Simulation summary

* SrTiIr in #129, Zr_Ti center, site fraction 1/8: GGA-PBEsol substitution energy E_sub 0.09 eV
* r-TiAl2, Sn_Ti center, site fraction 1/8: r²SCAN substitution energy E_sub 2.97 eV